DFT results

DFT-r2SCAN gives ZrTa3C4 [I4/mmm] a rigidity modulus of 222 GPa and an elastic modulus of 538 GPa.
DFT-r2SCAN gives the (10-1) facet of scandium zirconium nitride (Sc5ZrN6) [C2/m, #12] a workfunction of 2.40 eV.
DFT-r2SCAN gives technetium iron silicide (Tc2FeSi) [Fm-3m, #225] a largest atom-resolved magnetic moment of 2.64 μ_B, a magnetization of 0.00 T, an unsigned degree of spin polarisation at EF of 0.00 % and an energy advantage of parallel spin alignment over the best alternative arrangement of -17 meV per magnetic atom.
DFT-r2SCAN predicts that Ga2Si2O7 [C2/c, #15] has a self-trapped hole (STH) binding energy of 0.96 eV, a self-trapped hole level depth of 2.41 eV and an O-centered hole polaron level depth of 2.41 eV.
DFT-r2SCAN gives Na2AlBO4 [I-4, #82] (NM calculation) a volumetric mass density of 2.99 g/cc and an E_coh of 5.49 eV per atom.
the study of adsorption in HSE06 (starting from r2SCAN's structures) predicts that the (001) surface of Cu2CdSiS4 [I-42m] (slab: large) has an energy of hydrogen adsorption with the Heyd–Scuseria–Ernzerhof (HSE06) functional of 1.45 eV.
DFT-r2SCAN predicts that Hf2GaN [P63/mmc] has an atomic volume of 15.3 Å³ per atom.
DFT-r2SCAN predicts that the neutral oxygen vacancy in barium strontium oxide (BaSr5O6) [C2/m, #12] (O-rich growth conditions) has an energy of formation of 6.80 eV.
revTPSS predicts that LaNi2ZnAl4 intermetallic [Immm, #71] has an atomic volume of 16.6 Å³ per atom.
DFT (LDA) predicts that nickel silicide (Ni25Si9) [P-3, #147] has a rigidity modulus of 73 GPa and an elastic modulus of 198 GPa.
DFT-HSE06 predicts that calcium aluminum antimonide (Ca5Al2Sb6) [Pbam, #55] has a computed band gap Eg of 0.65 eV. In experiments on it, the band gap is 0.5 eV.
DFT-r2SCAN predicts that zirconium chromium germanide (ZrCrGe2) [Pbam, #55] has a compression modulus of 111 GPa.